Computed values

Nb5Cr in P4/mmm was studied in PBEsol, where its min. optical phonon freq. at Γ (imag. as negative) equals 35.53 cm⁻¹.
Within r2SCAN, Cs2RbGaF6 in Fm-3m (remark: without LO-TO splitting) is found to have a top zone-centre optical mode of 532 cm⁻¹.
Within HISS, Eu4AgAs in Cmmm (remark: doubtful) is found to have an average DOS within approximately ±0.2 eV of the Fermi level of 0.451 states/eV per atom.
GeBiTe2Se in C2 ((001)-plane biaxial strain: +1%, cell clamped out of plane) was studied in r2SCAN+D3(BJ), where its min. optical phonon freq. at Γ (imag. as negative) equals 25.99 cm⁻¹.
Within HSE06, AgCuGa2O4 in P-6m2 is found to have a min. optical phonon freq. at Γ (imag. as negative) of 43.10 cm⁻¹.
Within PBEsol, DyRuSi3 in I4mm (remark: doubtful: the cells may be in different spin or electronic states, so their differences needn't come from the stated change) is found to have an average DOS within approximately ±0.2 eV of the Fermi level of 1.688 states/eV per atom and a spin polarisation in the vicinity of the Fermi level of -77.42 %.
Sr2AuN in R3m was studied in HSE06, where its cell length a equals 3.870 angstrom, its c lattice constant equals 22.74 angstrom, its volumetric mass density equals 6.524 g cm⁻³ and its mean distance to the closest neighbouring atom equals 2.782 angstrom.
SrMg2Ti2O7 in Imm2 (at 4 gigapascals) was studied in PBEsol, where its min. optical phonon freq. at Γ (imag. as negative) equals -119.8 cm⁻¹, its one-third of the trace of the high-frequency dielectric tensor equals 5.128 and its directionally averaged long-wavelength refractive index equals 2.264.
Cu3AsSe4 in P-43m was studied in PET-OMat-S (machine-learned potential), where its average volume per atom equals 22.1 Å³ per atom.
PbMgSSe in R3m was studied in PET-MAD-S 1.6 (machine-learned potential), where its min. optical phonon freq. at Γ (imag. as negative) equals 68.66 cm⁻¹, its mean phonon thermal conductivity κ_ph at a temperature of 300 K equals 1.573 W m⁻¹ K⁻¹, its 300 K lattice thermal conductivity (LTC) transverse to the c axis equals 1.547 W m⁻¹ K⁻¹, its lattice thermal conductivity in the c direction at 300 K equals 1.623 W m⁻¹ K⁻¹ and its κ_l,avg (300 K, no isotope scattering) equals 1.579 W m⁻¹ K⁻¹.
Within BEEF-vdW, Na5Ge2 in R-3m is found to have a formation enthalpy of -0.06 eV per atom.
Within HSE06, PdNi2AgIn2 in Cmmm is found to have a bulk elastic modulus of 101 GPa.
ZrCu2Zn in Fm-3m was studied in rMS-RPBEl, where its average DOS within approximately ±0.2 eV of the Fermi level equals 0.338 states/eV per atom and its average Fermi velocity equals 5.751 10⁵ m/s.
Within MACE-MPA-0 (machine-learned potential), AuSO4 in I-4 is found to have a formation enthalpy of -0.92 eV per atom.
NbAgIn2 in P4/mmm was studied in r2SCAN+SOC, where its average volume per atom equals 19.3 Å³ per atom.
Within PET-OMAD-S (machine-learned potential), Al2PAs in P3m1 ((0001)-plane biaxial strain: +2.4%, cell clamped out of plane) is found to have a strain energy of 13.63 meV/atom and an average in-plane stress (σ_xx + σ_yy)/2 (tensile > 0) of 4.034 GPa.
Within PBEsol, MgScPt in I4mm (same cell size and shape as MgScNi) is found to have an average DOS within approximately ±0.2 eV of the Fermi level of 0.602 states/eV per atom, an average Fermi velocity of 4.740 10⁵ m/s, a ħω_p (directional average) of 5.059 eV, a basal-plane Drude plasma energy ħω_p of 4.878 eV, a c-axis Drude plasma frequency of 5.403 eV and a ρ × λ (directional average) of 11.26 10⁻¹⁶ Ω m².
Within HSE06+BSE, cotunnite-type CaCl2 in Pnma is found to have an E_b^exc of the direct-exciton ground state of 0.716 eV and a BSE refractive index at 589 nm of 1.921. Measurements on CaCl2 (hydrophilite, Pnnm) find a refractive index of 1.605 (at 589 nm).
Within rVV10, W3Se2Te4 in P-6m2 (-1.6% uniaxial strain along [0001]) is found to have a strain energy of 1.108 meV/atom and a uniaxial stress (tension positive) of -0.907 GPa.
BCl3 in P6_3/m (at 4 gigapascals) was studied in r2SCAN+D3(BJ), where its min. optical phonon freq. at Γ (imag. as negative) equals 75.30 cm⁻¹.
Ag2ZrF6 in P-31m was studied in GW (G0W0@r2SCAN), where its computed minimum direct energy gap equals 5.567 eV.
Within MS0, HfNb3N4 in Pmm2 (remark: doubtful: it includes the strain energy of another functional's geometry) is found to have a formation enthalpy of -1.29 eV per atom.
NaSr2AcTe2Se2 in P2/m (uniaxial [010] strain of +1%) was studied in MN15-L, where its computed bandgap energy equals 1.50 eV.
Li2InBS4 in I-4 was studied in PBEsol, where its average volume per atom equals 18.5 Å³ per atom.